compound, symmetry, case, measured, method, remark, result
Y2Au3Si, Pmm2, -, -, MACE-MPA-0 (machine-learned potential), -, average volume per atom 21 Å^3/atom
CdSe, Fm-3m, +1.5% uniaxial strain along [001], "unstrained CdSe (phase not stated): band gap = 1.74 eV (bulk, direct)", HSE, doubtful, computed bandgap energy 0.3 eV